Computed values

Y-Co-In-Ga compound YCoIn4Ga (P4/mmm); r2SCAN; formation energy: -0.30 eV per atom
Ti2OsPdSb2 (I-42d); r2SCAN; formation energy: -0.65 eV per atom
scandium zirconium copper germanide (Sc2ZrCu4Ge4) (Immm); r2SCAN; formation energy: -0.59 eV per atom
Ca-Mg-Al compound Ca3Mg2Al4 (C2/m); r2SCAN; formation energy: -0.21 eV per atom
strontium calcium silicide (Sr2CaSi6) (P6/mmm); r2SCAN; formation energy: -0.34 eV per atom
Ba2In2As2P (C2/m); r2SCAN+rVV10; formation energy: -0.90 eV per atom
ZnInGa6 (Pmm2); r2SCAN; formation energy: 0.10 eV per atom
magnesium gold arsenide (MgAuAs) (P6_3/mmc); r2SCAN; formation energy: -0.27 eV per atom